When Pb2Zn2SeSTe2 (space group Pm) is calculated with BLYP, the average electron effective mass is 0.18 m0.
When CuHg2GaTe2S2 (space group C2) is calculated with hybrid DFT (HSE06), the average electron effective mass is 0.08 m0.